DFT results

isolated slab with 6 metal-atom layers built from bulk P42/nmc HfO2 in the (001) orientation, indexed on a 3.6 × 3.6 × 5.2 Å cell, with 1 HCl taken up on each face per 25 Å² cell by r2SCAN on r2SCAN+rVV10 geometries (remark: not checked against measurements; the film left that phase as it relaxed, and what it became depends on the search; the bare film is only metastable) → energy of adsorption on the initially bare film, per HCl (negative when energetically favoured) -2.088 eV